DFT results

| Compound | Space group | Method | Band gap by r2SCAN with spin-orbit coupling [eV] |
|---|---|---|---|
| HgSb₂ | No. 98 | r²SCAN with spin-orbit coupling | 0.00 |